Simulation summary

Within DFT (PBEsol), InGaB<sub>2</sub>As<sub>3</sub>Sb (space group Cm) is found to have an incompressibility of 81 GPa. Cd<sub>8</sub>S<sub>2</sub>Te<sub>3</sub>Se<sub>3</sub> (space group P1) was studied in SevenNet-l3i5 (machine-learned potential), where its incompressibility equals 42 GPa. Li<sub>2</sub>Ga<sub>2</sub>STe<sub>3</sub> (space group C2) was studied in MACE-MPA-0 (machine-learned potential), where its incompressibility equals 28 GPa. Within DFT (PBEsol), Ti<sub>2</sub>VAlC<sub>2</sub> (space group P3m1) is found to have an incompressibility of 178 GPa.